{"formula": "MgSc2Si2O8", "sg": "P-3c1, No. 165", "xc": "DFT (PBE)", "formation energy from the elements [eV/atom]": -3.0}
{"formula": "MgZnW2O8", "sg": "P2, No. 3", "case": "+0.5% axial strain in the [001] direction", "xc": "DFT (PBEsol)", "E_strained − E_unstrained [meV atom⁻¹]": 0.147, "uniaxial normal stress (compression negative) [GPa]": 1.051}